With HSE06, we obtain for a silicon–carbon divacancy in 4H-SiC (P6₃mc) (4H polytype, charge +1, spin 3/2, on the hexagonal site of C and the hexagonal site of Si, about C3v symmetry, nucleus: Si with 4 C at 1.85 to 1.89 Å, 1.85 Å from the atom with the most spin, mean of 3 alike) (remark: a state with opposed spins is lower; not HSE06's ground state) a net spin on the atom (in its Voronoi cell) of 0.008 electrons, a net s spin on the atom (in its PAW sphere) of -0.004 electrons, a net p spin on the atom (in its PAW sphere) of -0.008 electrons and a net d spin on the atom (in its PAW sphere) of 0.011 electrons.

With r2SCAN on HSE06 geometries, we obtain for Ag at a substitutional site in Si-I (charge 0, spin 1/2, about Cs symmetry, nucleus: Si with 3 Si at 2.33 to 2.35 Å and 1 Ag at 2.47 Å, with the most spin, mean of 2 alike) (remark: not the lowest state that a search found; not HSE06's ground state; may be spin-contaminated; sensitive to the k-mesh) a net spin on the atom (in its Voronoi cell) of 0.236 electrons.

With PBEsol on HSE06 geometries, we obtain for interstitial Cu in monoclinic HfO₂ (P2₁/c) (charge 0, spin 1/2, about C1 symmetry, nucleus: Hf with 7 O at 2.04 to 2.29 Å, 4.29 Å from the atom with the most spin) (remark: this charge is never the stable one) a net spin on the atom (in its Voronoi cell) of 0.024 electrons.

Calculations on a Zr-for-Si substitution in beta-Si₃N₄ (P6₃/m) (charge -1, spin 1/2, about Cs symmetry, nucleus: Si with 4 N at 1.73 to 1.74 Å, 4.59 Å from the atom with the most spin) with r2SCAN on HSE06 geometries yield a net spin on the atom (in its Voronoi cell) of 0.017 electrons.

With HSE06, we obtain for a defect pair of a F-for-O substitution and a F-for-O substitution in α-quartz SiO₂ (P3₂21) (charge +1, spin 1/2, about C1 symmetry, nucleus: Si with 3 O at 1.59 to 1.60 Å, with the most spin) (remark: this charge is never the stable one) a net spin on the atom (in its Voronoi cell) of 0.405 electrons, a net s spin on the atom (in its PAW sphere) of 0.057 electrons, a net p spin on the atom (in its PAW sphere) of 0.097 electrons and a net d spin on the atom (in its PAW sphere) of 0.028 electrons.